Calculated properties

* Pu3O8 (space group Cmc21, #36): r2SCAN+U O spin moment magnitude (with SOC) 0.12 Bohr magnetons
* Fr2AgF6 (space group I4/mmm): r2SCAN Ag spin moment magnitude (with SOC) 0.38 Bohr magnetons
* Rb2CdPuO6 (space group Fm-3m): r2SCAN Pu spin moment magnitude (with SOC) 1.12 Bohr magnetons, total spin moment (SOC included) 1.75 μB per formula unit
* Ra2MnWO6 (space group Fm-3m, #225): r2SCAN+U Mn spin moment magnitude (with SOC) 4.30 Bohr magnetons